Simulation summary

Calculations on the reaction BCl3(g) → BCl2* + Cl* (dissociative adsorption) at neighbouring atoms of two dimers in one row (bare Si and bare Si) on otherwise H-passivated Si(001)-2×1 surface (2.36 nm² supercell) with r2SCAN+rVV10 yield a product-state bond length of the newly formed B–Si bond of 2.00 Å and a product-state bond length of the newly formed Cl–Si bond of 2.08 Å.